Simulation summary

Compound  Space group  Functional  Result
orthorhombic MoP4Ta2Ti  Pmm2  PBEsol  Debye temperature derived from elastic moduli 508.4 K
orthorhombic Cu3S2TaTe2  Cmm2  r2SCAN  computed energy gap 1.40 eV